First-principles data

Calculations on Ti2SnC MAX phase (P63/mmc) with r2SCAN (remark: metallic, and in good metals electrons carry most of the heat) yield an electronic thermal conductivity κ_e at 300 K estimated using the Wiedemann-Franz law of 52 W m⁻¹ K⁻¹, a Pugh's ductility index (B/G) of 1.46, a longitudinal speed of sound of 6.65 km s⁻¹, a transverse sound velocity of 3.98 km s⁻¹, a Debye velocity of 4.41 km s⁻¹, a Θ_D of 533 K and a κ_ph,min of 1.3 W m⁻¹ K⁻¹.
Calculations on La2Pt3AgAs4 (No. 115) with r2SCAN yield a ⟨q_Bader⟩(La) of 1.68 e, a ⟨q_Bader⟩(Pt) of -0.81 e, a ⟨q_Bader⟩(Ag) of -0.03 e and a ⟨q_Bader⟩(As) of -0.23 e.
Calculations on C4H14F4N2O2V (P-1) with r²SCAN+rVV10 yield a magnetization of 0.058 T.
Calculations on NH4CH2NS2 (No. 29) with r²SCAN+rVV10 yield a 11 component of the elastic stiffness tensor in Voigt notation of 23.4 GPa, a 12 component of the elastic stiffness tensor in Voigt notation of 10.4 GPa, a 13 component of the elastic stiffness tensor in Voigt notation of 12.9 GPa, a 22 component of the elastic stiffness tensor in Voigt notation of 23.7 GPa, a 23 component of the elastic stiffness tensor in Voigt notation of 9.8 GPa and a 33 component of the elastic stiffness tensor in Voigt notation of 33.7 GPa.
Calculations on Sr2Au4Ge3Sb (No. 115) with r2SCAN yield a ρ × λ (worst axis) of 24.7 ×10⁻¹⁶ Ω m².
With r²SCAN+rVV10, we obtain for LiBa2Pd4Bi3 (No. 115) a nearest-neighbour bond length d(Li–Pd) of 2.73 angstrom, a nearest-neighbour bond length d(Pd–Bi) of 2.73 angstrom and a nearest-neighbour bond length d(Ba–Pd) of 3.61 angstrom.
With r2SCAN, we obtain for SrScIrO6 (P312) an average volume per atom of 14.3 A^3/atom.
Calculations on PdAu2Al2 (No. 36) with r2SCAN yield an abs. cross section per particle volume (small sphere in water, 400–700 nm) of 18 μm²/μm³ and an abs. cross section per particle volume (small sphere in water, 700–1350 nm) of 4.9 μm²/μm³.
Calculations on TaBSe (R-3m) with r²SCAN+rVV10 yield an EFG V_zz (Ta) of -11.7 ×10²¹ V/m², an EFG asymmetry parameter η at the Ta site of 0.00, a magnitude of the Ta quadrupole coupling constant of 899 MHz, a frequency of the uppermost Ta NQR line of 193 MHz, an EFG V_zz (B) of -0.46 ×10²¹ V/m² and an EFG asymmetry parameter η at the B site of 0.00.
Calculations on SrY2GeN4 (No. 63) with r2SCAN yield an electron effective mass along a of 0.23 m_0, an electron effective mass along b of 0.59 m_0 and a m_e* along c of 1.1 m_0.
Calculations on CaY4Se5 (I4/m) with r2SCAN yield an electronic DOS at the Fermi energy of 0.44 per eV per atom.
With r²SCAN+rVV10, we obtain for C10H10F4N3NbO (No. 9) a Pugh's ductility index (B/G) of 2.29, a longitudinal speed of sound of 3.90 km s⁻¹, a transverse sound velocity of 2.05 km s⁻¹, a Debye velocity of 2.29 km s⁻¹, a Θ_D of 319 K and a κ_ph,min of 0.98 W m⁻¹ K⁻¹.
Calculations on Mg2Pd4AuSb (No. 166) with r2SCAN yield a nearest-neighbour bond length d(Pd–Sb) of 2.68 angstrom, a nearest-neighbour bond length d(Mg–Pd) of 2.70 angstrom and a nearest-neighbour bond length d(Pd–Au) of 2.81 angstrom.
With r2SCAN, we obtain for FeRhIr (I4mm) a Fe-site μ_spin magnitude (incl. SOC) of 3.07 μB.
Calculations on VNi9Sn2 (No. 123) with r2SCAN yield an electronic DOS at the Fermi energy of 0.39 per eV per atom.
Calculations on CaPd12Sn3 (No. 123) with r2SCAN yield a density of states at the Fermi level with spin-orbit coupling of 0.41 per eV per atom.